Calculated properties

Calculations on Al₉Ru₅Y₂ (I4/mmm, no. 139) with r²SCAN yield an interband contribution to ε2 at 3 eV of 13 and an interband contribution to ε2 at 5 eV of 11.
With r²SCAN, we obtain for Mg3Ru2RhSn3 (P-62m) a R at λ = 450 nm of 36 %, a R at λ = 550 nm of 44 %, a R at λ = 633 nm of 50 % and a R at λ = 650 nm of 51 %.
Calculations on Al₂CoLa₅ (Pbam, no. 55) with r²SCAN yield a width of the photon-energy range with hyperbolic dispersion of 0.00 eV and an average interband ε₂ between 800 and 2500 nm of 43.
Calculations on ZnYCsSe₃ (Cmcm, no. 63) with r2SCAN+rVV10 yield a conduction-band effective mass of 0.63 m_0.